Calculated properties

m-HfO2, indium-yttrium pair (In_Hf–Y_Hf), -1 charge state, S = 1/2, symmetry close to C1 | HSE06 (remark: this charge is never the stable one) | net spin on all the Hf atoms: -0.03 electrons | net spin on all the In atoms: 0.00 electrons | net spin on all the O atoms: 1.03 electrons | net spin on all the Y atoms: 0.00 electrons